Calculated properties

Within r²SCAN, YCo₂Si₂ in I4/mmm is found to have a lowest optical phonon at the zone centre (negative if imaginary) of 177.0 cm⁻¹.